Q: What does PBEsol give for Mg and Hf co-doped wurtzite GaN (16.7% and 16.7% of cation sites, respectively) (stress-free, single Ga32Mg8Hf8N48 special quasirandom structure, collective polarization reversal through the hexagonal-BN-like intermediate) (remark: the same calculation in r2SCAN+rVV10 missed its lab check; real films switch at far lower fields)?
A: The Ec,int from the path's maximum slope, forward direction is 20.2 MV/cm and the intrinsic coercive field for backward switching, from the steepest slope of the energy path is 21.1 MV/cm.

Task: estimate the ωB97M(2)//PBE0-D3(BJ) result for the gas-phase reaction HfMe(OMe)3 → HfMe(OMe)2 + OMe (remark: not checked against measurements).
Answer: bond dissociation energy at 298 K (as an enthalpy) 513.8 kJ/mol

Q: What does HSE06 ΔSCF on r2SCAN geometries give for the C_Si–H_i complex in 4H-SiC (4H polytype, charge -1, on the Si site with 4 C at 1.88 to 1.89 Å, atom: Si with 4 C at 1.78 to 1.92 Å, 2.6 Å from the defect) (remark: such values missed their lab check; the frozen core may make Si's shifts 10 to 20% too large)?
A: The Si 2p core-level shift relative to the same site in the perfect crystal is -0.97 eV and the Si 2p core-level binding energy shift relative to the average over Si sites in the perfect crystal is -0.96 eV.

Task: estimate the LDA on r2SCAN+rVV10 geometries result for a free-standing (101) film of 6 cation layers cut from rutile (P42/mnm) SnO2 (with 1 × (O replaced by NH) on each face per 27 Å² cell) (remark: not checked against measurements; sensitive to the arrangement of H).
Answer: abs. face-to-face vacuum-level offset 0.01 eV

Task: estimate the r2SCAN+rVV10 result for H-terminated Si(111) (one H per top Si atom) with 0.9 HCl per nm² adsorbed (lateral cell area of 1.15 nm²) (remark: a rebuilt layer, which a real surface needn't reach).
Answer: total number of ruptured back bonds in the cell 1

Task: estimate the r2SCAN with HSE06 band edges result for interstitial Cr in alpha-quartz SiO2 (space group P3221) (in the growth that favours it most, with chemical potentials relative to the elements of 0 eV for Cr) (remark: a lower state may be missing; not checked against measurements).
Answer: formation energy in the +1 charge state with the Fermi level at the valence band maximum -1.47 eV, formation energy in the 0 charge state with the Fermi level at the valence band maximum 4.47 eV, formation energy in the -1 charge state with the Fermi level at the valence band maximum 11.71 eV, formation energy in the -2 charge state with the Fermi level at the valence band maximum 18.94 eV and formation energy ΔEf with the Fermi level at the center of the bandgap 2.42 eV

Task: estimate the r2SCAN on HSE06 geometries result for a C_i center in α-Al2O3 (charge state +1, total spin 1/2, approximate point group C1) (remark: this charge is never the stable one).
Answer: N↑ − N↓ summed over all Al atoms 0.03 electrons, N↑ − N↓ summed over all C atoms 0.73 electrons and N↑ − N↓ summed over all O atoms 0.24 electrons

Q: What does HSE06-D3(BJ)//r2SCAN+rVV10 give for the etch step *Zn + *SH + HBr(g) → *Zn-Br + H2S(g) (HBr turning SH into H2S) on zinc-blende ZnS(110), with one H2S for each top Zn, a third of them split into SH and H (lateral cell area of 1.22 nm²) (remark: not checked against measurements; a barrierless path may exist; the product is barely a minimum; the reference surface relaxed to a lower form; the saddle covers only part of the step)?
A: The reverse barrier height referenced to the adsorbed products is 0.00 eV.